Calculated properties

At the hybrid DFT (HSE06) level, the neutral V_Sc defect (site 3 of 3) in Sc5In3N8 (#38) (32-atom simulation cell) shows a computed gap between filled and empty levels of 0.000 eV.